First-principles data

We ran DFT-r2SCAN on TiRuCoGa (F-43m) (at a pressure of 2 GPa) (remark: without LO-TO splitting) and found that its highest Γ-point phonon frequency is 270 cm^-1.